First-principles data

CuRuHf2 (No. 225); PET-OMat-S (machine-learned potential); B_0 157 GPa
NbLi3Se3Te (No. 160); PBEsol; B_0 9 GPa
La4In2O (I4/mmm); PBEsol; B_0 57 GPa
CsCl-type LaIn (Pm-3m); r²SCAN; B_0 51 GPa
AgAl3Ti4 (No. 139); EAM (force field); B_0 66 GPa
PbCs2Cl2Br2 (No. 139); PBEsol; B_0 17 GPa
LuAlTa2O8 (Imm2); PET-OMat-S (machine-learned potential); B_0 197 GPa
Ga2Co (No. 123); HSE06; B_0 137 GPa